Ca4N2ClI (space group R-3m) (-1.2% biaxial strain in the (11-20) plane) was studied in GAM, where its total energy per atom referenced to zero strain equals 2.457 meV per atom and its avg. in-plane stress (+ = tension) equals -1.356 GPa.

Within DFT-PBEsol, tetragonal GaB2N2P (space group #119) (biaxial ε∥ = +1.2%, (001) plane) is found to have a total energy per atom referenced to zero strain of 3.218 meV per atom and an avg. in-plane stress (+ = tension) of 4.585 GPa.

ScIn2GaN4 (space group C2/m) (-1.5% biaxial strain in the (010) plane) was studied in DFT-PBEsol, where its total energy per atom referenced to zero strain equals 6.408 meV per atom and its avg. in-plane stress (+ = tension) equals -6.089 GPa.

Within MACE-MPA-0+D3(BJ) (machine-learned potential), orthorhombic Ge2N2O (space group #44) (biaxial ε∥ = +1.6%, (001) plane) is found to have a total energy per atom referenced to zero strain of 4.106 meV per atom and an avg. in-plane stress (+ = tension) of 2.970 GPa.

Within PET-OMat-S (machine-learned potential), beta-tungsten monoboride (uniaxial strain ε = -2.4% along [010]) is found to have a total energy per atom referenced to zero strain of 7.535 meV per atom and a stress along the uniaxial loading direction (positive for tension) of -9.844 GPa.

tetragonal Al5As4Sb (space group #82) (+1.6% uniaxial deformation along [001], cell otherwise fixed) was studied in DFT-PBEsol, where its total energy per atom referenced to zero strain equals 1.863 meV per atom and its stress along the uniaxial loading direction (positive for tension) equals 1.601 GPa.

Within DFT (LDA), monoclinic Sr2SnI6 (space group #12) (+3% biaxial strain in (001), no Poisson relaxation) is found to have a total energy per atom referenced to zero strain of 8.386 meV per atom and an avg. in-plane stress (+ = tension) of 0.965 GPa.

rhombohedral Ga5PAs3Sb (space group #160) (uniaxial strain ε = +2.25% along [11-20]) was studied in DFT-r2SCAN, where its total energy per atom referenced to zero strain equals 4.072 meV per atom and its stress along the uniaxial loading direction (positive for tension) equals 2.426 GPa.

Within rigid-ion Morse (force field), zinc aluminate spinel (space group #227) (biaxial ε∥ = -3%, (110) plane) is found to have a total energy per atom referenced to zero strain of 20.61 meV per atom and an avg. in-plane stress (+ = tension) of -11.72 GPa.

Within SCAN+rVV10, tetragonal tungsten trioxide (space group #113) (biaxial ε∥ = +1.5%, (001) plane) is found to have a total energy per atom referenced to zero strain of 2.581 meV per atom and an avg. in-plane stress (+ = tension) of 2.146 GPa.

Within r2SCAN+rVV10, hexagonal delafossite YCuO2 (biaxial ε∥ = -1%, (0001) plane) is found to have a total energy per atom referenced to zero strain of 1.942 meV per atom and an avg. in-plane stress (+ = tension) of -2.075 GPa.

monoclinic Rb2BiSbO4 (space group #5) (uniaxial strain ε = -1.5% along [100]) was studied in DFT-r2SCAN, where its total energy per atom referenced to zero strain equals 0.514 meV per atom and its stress along the uniaxial loading direction (positive for tension) equals -0.518 GPa.

Within DFT (LDA), ZrGeO4 (space group I41/a) (+1.6% biaxial strain in the (100) plane) is found to have a total energy per atom referenced to zero strain of 5.860 meV per atom and an avg. in-plane stress (+ = tension) of 5.907 GPa.

Within MACE-MPA-0 (machine-learned potential), trigonal HfZrO (space group #156) ([0001], [1-100] shear strain component = +1.2%) is found to have a total energy per atom referenced to zero strain of 0.547 meV per atom and a shearing stress (τ) of 0.914 GPa.

Within CHGNet 0.3.0 (machine-learned potential), tetragonal ScMnAsO (space group #129) (biaxial ε∥ = -0.5%, (001) plane) is found to have a total energy per atom referenced to zero strain of 0.525 meV per atom and an avg. in-plane stress (+ = tension) of -0.958 GPa.

Within MACE-MPA-0 (machine-learned potential), Mg2Pb3S3Se2 (space group R-3m) (-1% biaxial strain in the (10-10) plane) is found to have a total energy per atom referenced to zero strain of 1.324 meV per atom and an avg. in-plane stress (+ = tension) of -0.868 GPa.